We ran rev-vdW-DF2 on the band of the antisymmetric deformation of CH3 bonded to O (6 modes per cell) at the reacting site before the step O-Hf(OMe)3* + H2O → O-Hf(OH)(OMe)2* + MeOH (earlier: Hf(OMe)4 monomer binds at O-H and loses OMe as MeOH) on α-cristobalite SiO2(101) with 4.9 single silanols per nm² (1.6 nm² cell) (remark: such values missed their lab check in r2SCAN+rVV10) and found that its intensity-weighted band center in the harmonic approximation is 1442 cm⁻¹.